DFT results

r2SCAN predicts that a neutral Zn vacancy defect (site 1 of 2) in Cd2HgZn2S5 (space group Cm, #8) (30-atom host supercell) (remark: doubtful: the moment doesn't fit the electron count, so bands are partly filled on this k-mesh) has a net spin moment of the cell of 0.811 μB and a largest spin moment on one atom of 0.111 μB.
r2SCAN predicts that a neutral Sc vacancy defect in ScHfTaO6 (space group P4_2nm, #102) (36-atom host supercell) has a net spin moment of the cell of 2.922 μB and a largest spin moment on one atom of 0.540 μB.
r2SCAN+rVV10 gives Al substituting for Sn in tetragonal perovskite SnTiO3 (space group P4mm, #99) (with 10% aluminum) (remark: doubtful) a net spin moment of the cell of 0.141 μB and a largest spin moment on one atom of 0.020 μB.
PBEsol gives Hg substituting for Ga in alpha-CuGaO2 (with 14.3% mercury) a net spin moment of the cell of 1 μB and a largest spin moment on one atom of 0.110 μB.